DFT results

[DFT-PBE] Cd1 Cu1 O2 (R3m), +1% uniaxial strain along [0001], other dimensions held (remark: doubtful): uniaxial normal stress (compression negative) = 1.604 GPa
[DFT-HSE06] Cl1 Cs1 I2 Pb1 (Pmmm), at 4 GPa: theoretical smallest valence-to-conduction band gap at the same k-point = 3.112 eV